First-principles data

Within PET-OMAD-S (machine-learned potential), Li replacing Au (Li_Au) in Y3Ru2Au in #123 (1/4 substitution) is found to have a substitution energy of 1.4 eV.